Computed values

DFT (PBEsol) run on tetragonal NaZnAsO4 (space group #82) (remark: doubtful) finished: hole mass (harmonic mean over directions) = 5.636 m_e
mBJ run on tetragonal BeHg4Te5 (space group #82) finished: hole mass (harmonic mean over directions) = 0.148 m_e